Computed values

Compound	Symmetry	System	Theory	Remark	Result	experimental value
(01-12) NaBiHf2O6 surface	R3, #146	-	r²SCAN	may be polar	surface energy γ 1.23 J/m²	-
MoTe2	P-62c, #190	-	r2SCAN+rVV10	-	crystal density 7.22 g/cm³; signed distance to the hull of all other phases (positive above) 20 meV per atom; E_coh 3.96 eV atom⁻¹	MoTe2 (P63/mmc): density 7.7 g/cm³, cohesive energy 4.05 eV per atom (heats of formation)
Sc2Ir3Al9	C2/c	-	r²SCAN	-	r.m.s. velocity on the Fermi surface 4.54 10⁵ m/s; ħω_p,a 3.68 eV; plasma frequency ωp along b 3.81 eV; intraband plasma frequency for c-axis polarisation 2.58 eV	-
Li3Ta5V3Fe3Co5Si8	R3m	(10-11) surface, no spin	r²SCAN	may be polar	surface energy γ 2.21 J/m²	-
Sn2Nb2O7	P-1	(001) surface	r2SCAN+rVV10	-	surface energy γ 0.53 J/m²	-
MgSnP2	I-42d	(102) surface	r²SCAN	-	surface energy γ 0.82 J/m²	-
ZrZnGa2	I4/mmm, #139	-	r²SCAN	-	G-modulus 63 GPa; E 158 GPa	-
Li2Bi4Te	R-3m, #166	-	r2SCAN+D4	-	bulk modulus 23 GPa	-
Cu3Mg(OH)6Cl2	P-3m1, #164	-	r2SCAN+U+rVV10	the magnetic order is undecided	maximum atomic magnetic moment μ_max 0.72 Bohr magnetons; saturation magnetisation μ_0M_s 0.18 T; energy gain of the FM state over the most stable alternative spin configuration 0.0 meV per magnetic atom	-
CdBe2S3	Cmc21	(100) surface	r²SCAN	-	surface energy γ 0.52 J/m²	-
Cs3TiMo2(SO4)6	P-1, #2	-	r2SCAN+U	-	bulk modulus 27 GPa	-
Na2Ca(O2)2	C2/c, #15	-	r²SCAN	-	G-modulus 24 GPa; E 63 GPa	-
(100) RbNb2O4 surface	Amm2, #38	-	r²SCAN	-	surface energy γ 0.84 J/m²	-
Ag2Ga2SeS3	C2	-	r2SCAN+rVV10	-	volume per atom 22.0 Å³/atom	-
KBi7Cu7RuO8Se8	Pm, #6	-	r²SCAN	-	formation energy -0.75 eV atom⁻¹	-
LaMo2SbO9	C2/c, #15	-	r²SCAN	-	crystal density 4.45 g/cm³; signed distance to the hull of all other phases (positive above) -5 meV per atom; E_coh 5.72 eV atom⁻¹	-